Simulation summary

## chromium nitride Cr₃N₂ (R-3m), using the Mo₃N₂ cell parameters
SevenNet-0 (machine-learned potential) results
remark: without LO-TO splitting
highest zone-center phonon: 517 cm-1

## K2ZnZrS4 (P2/m)
HSE06 results
remark: without LO-TO splitting
highest zone-center phonon: 330 cm-1

## hafnium tin platinum sulfide HfSn₂PtS₈ (C2/m), (100) in-plane biaxial strain of +3%
PET-OMAD-S (machine-learned potential) results
remark: without LO-TO splitting
highest zone-center phonon: 323 cm-1

## Cs2NaZnF6 (Fm-3m), at 4 GPa
SevenNet-l3i5 (machine-learned potential) results
remark: without LO-TO splitting
highest zone-center phonon: 389 cm-1

## ZrP₂O₆F₂ (P-3m1), ε_biax = +3% in the (0001) plane, all other strains zero
HSE06+D3(BJ) results
remark: without LO-TO splitting
highest zone-center phonon: 1135 cm-1

## LiInSSe (I2₁2₁2₁), +1.5% axial strain in the [100] direction
PBEsol results
remark: without LO-TO splitting
highest zone-center phonon: 359 cm-1

## BiAlPAs (P-4m2)
PBEsol results
remark: without LO-TO splitting
highest zone-center phonon: 376 cm-1

## AgCdInSe3 (Cm)
PET-OMat-S (machine-learned potential) results
remark: without LO-TO splitting
highest zone-center phonon: 206 cm-1

## Hf2ZrSSe5 (P3m1)
r²SCAN+D3(BJ) results
remark: without LO-TO splitting
highest zone-center phonon: 304 cm-1

## CuAu-ordered CuAlSe2 (P-4m2)
HSE06+D3 results
remark: without LO-TO splitting
highest zone-center phonon: 384 cm-1

## ordered Sn₀.₂Ge₀.₈Se₀.₈Te₀.₂ (R3m), (0001) in-plane biaxial strain of +1.5%
r2SCAN results
remark: without LO-TO splitting
highest zone-center phonon: 195 cm-1

## ordered PbGe₀.₅Sn₀.₅ (Pmm2)
r2SCAN results
remark: without LO-TO splitting
highest zone-center phonon: 192 cm-1

## GeClI (Pnma)
r²SCAN+rVV10 results
remark: without LO-TO splitting
highest zone-center phonon: 298 cm-1

## magnesium mercury selenide MgHg₂Se₃ (P6₃mc)
r2SCAN results
remark: without LO-TO splitting
highest zone-center phonon: 301 cm-1

## BaNiSn2 (R-3m)
HSE06 results
remark: without LO-TO splitting
highest zone-center phonon: 180 cm-1

## BaSiF6 (R-3m)
r2SCAN results
remark: without LO-TO splitting
highest zone-center phonon: 726 cm-1